Simulation summary

compound & case & method & magnetic moment [μ_B/atom] \\
\hline
spinel Ni2GeO4 & at a pressure of 8 GPa & HSE12s & 0.6 \\